[RPBE//rev-vdW-DF2] HCHO on Rh(211) (remark: the same calculation in rev-vdW-DF2 missed its lab check on binding energies): harmonic free energy of adsorption at 10 Pa (200 °C) = 0.39 eV, harmonic free energy of adsorption at 10 Pa (300 °C) = 0.64 eV, harmonic free energy of adsorption at 10 Pa (400 °C) = 0.88 eV
[r2SCAN ΔSCF on r2SCAN+rVV10 geometries] α-cristobalite SiO₂(101) surface with 4.9 single silanol groups per nm², C atom (in a molecule with no bond to the surface; bonded to 2 O and C) of intact adsorbed CF3COOH, at a coverage of 0.61/nm² (remark: its lab check passed, but had no case like this; less sure, as electrons probably drifted into a level that the hole pulls down): core-level C 1s binding energy (from the vacuum level of the adsorbate-free surface, calibrated to one measured line) = 295.85 eV
[r2SCAN on HSE06 geometries] alpha-Al2O3 [R-3c], vacancy of Al, charge +3, spin 2, about C1 symmetry, nucleus: Al with 6 O at 1.82 to 1.94 Å, 1.9 Å from the atom with the most spin (remark: a lower, rearranged state exists; the state is in doubt; the ground state is unsure): quadrupole coupling eQVzz/h of ²⁷Al = -2.90 MHz, net spin on the atom (in its Voronoi cell) = -0.010 electrons
[r2SCAN+rVV10] α-PbO2-type TiO2 with 2 Sc for Ti and 1 O vacancy in 12 formula units, lowest arrangement found, stress-free, space group P1 (remark: not checked against measurements; the α-PbO2-type cell's phonons weren't tested): shortest lattice constant = 4.599 Å, middle lattice constant = 4.962 Å, longest lattice constant = 5.522 Å, volume per formula unit = 31.49 Å³, largest displacement from an ideal site = 0.43 Å
[HSE06-D3//r2SCAN+rVV10] Si₂H₆ adsorbed on the fluorinated m-HfO₂(1̄11) surface with a surface F density of 18.3 nm⁻², molecularly adsorbed at 0.76 per nm² (remark: not checked against measurements; the surface is metastable, as it has a lower form): adsorption energy (negative if bound) = -0.55 eV
[ωB97M-V//ωB97X-D3(BJ)] the gas-phase dissociation AlMe2(iBu)⁺ → AlMe(iBu) + CH3⁺ (remark: not checked against measurements): dissociation energy at 0 K = 5.17 eV
[r2SCAN-D4//ωB97X-D3(BJ)] gas-phase DEA channel AlCl₃(AsH₃) + e⁻ → AlCl₃⁻ + AsH₃ (remark: not checked against measurements): thermochemical threshold energy at 0 K = -0.83 eV
[DFT (r2SCAN)] Mo impurity at the Σ9 (114)[11̄0] symmetric tilt grain boundary in body-centered cubic W, solute concentration at the boundary of 1 atom/0.85 nm² (remark: not checked against measurements): free-surface segregation energy from a substitutional site in bulk W (negative if bound) (solute at its most stable site on either fracture surface) = -0.53 eV
[DFT (r2SCAN)] low-density non-crystalline InGaZnO₄ (mass density 5.53 g/cm³), O atom (bonded to 2 Ga and 1 Zn; 2.57 Å from the defect) at an O vacancy holding two H (charge +2; as one H on metal and a hydroxyl; the missing O was bonded to 1 Ga and 2 Zn; nearest metals Ga at 2.1 Å, Zn at 2.2 Å, Zn at 2.5 Å, Zn at 3.3 Å and Ga at 3.9 Å) (remark: not checked against measurements; a learned potential made the glass; without the cell's charged background, about 0.2 eV higher per unit of positive charge; with the core hole its sign may differ): initial-state O 1s binding-energy shift (relative to its element's mean in the defect-free film) = -0.13 eV, initial-state O 1s binding-energy shift (relative to the same atom without the defect) = 0.14 eV
[DD-PBE0 on HSE06 geometries] diamond cubic Si [Fd-3m], In on Si's site next to Zn on Si's site, charge 0, spin 1/2, about Cs symmetry, nucleus: In with 3 Si at 2.52 to 2.54 Å and 1 Zn at 2.89 Å, part of the defect, 3.94 Å from the atom with the most spin (remark: the cell is far too small for this state; the isotropic part lacks core polarization): isotropic ¹¹⁵In hyperfine coupling a = -51.9 MHz, axial ¹¹⁵In hyperfine coupling b (A∥ = a + 2b) = 17.9 MHz
[harmonic transition-state theory on r2SCAN+rVV10//rev-vdW-DF2] conversion of adsorbed CH₃OH and adsorbed fluorine into adsorbed CH₃O and adsorbed HF on Mo(110) (remark: the same calculation in rev-vdW-DF2 missed its lab check on barriers; a lower minimum lies just before the saddle): log10 of the forward rate constant in s⁻¹ (200 °C, per site at unit coverages) = 8.3, log10 of the forward rate constant in s⁻¹ (300 °C, per site at unit coverages) = 9.1, log10 of the forward rate constant in s⁻¹ (400 °C, per site at unit coverages) = 9.7
[r2SCAN with HSE06 band edges] zinc selenide, substitutional yttrium impurity at the zinc site (Y(Zn)), μi = μi(pure element) for every species (remark: not checked against measurements): formation energy with Fermi level in mid gap = -1.86 eV, most stable charge with Fermi level in mid gap = 1 e